- Ti3FeB5 (space group No. 63): r2SCAN (remark: the magnetic order is undecided) largest atomic moment 2.63 μB, magnetisation 0.00 T, size of the spin polarisation at Fermi level 0.0 %, lead of parallel spins over the best other order -1 meV per magnetic atom
- Cs2CuZn2Se4 (space group Ibam): r2SCAN+rVV10 largest atomic moment 0.30 μB, magnetisation 0.00 T, lead of parallel spins over the best other order -34 meV per magnetic atom